First-principles data

Task: estimate the PBE result for the (0001) face of corundum-type In2O3 (R-3c, no. 167) (9.7 Å film).
Answer: ionization potential 6.6 eV
When In2O3 (Ia-3) is measured, the ionisation energy is 8.15 eV.

Q: What does HSE06@PBE give for the (010) face of ZnSiPAs (Cc, no. 9) (7.7 Å film)?
A: The ionization potential is 5.7 eV.

Task: estimate the LDA result for a 2D slab of In6TeSe3S2 (remark: doubtful).
Answer: ionization potential 6.3 eV

Task: estimate the PBEsol result for the (010) face of Ta2O5 (Pmmn, no. 59) (6.5 Å film).
Answer: ionization potential 5.6 eV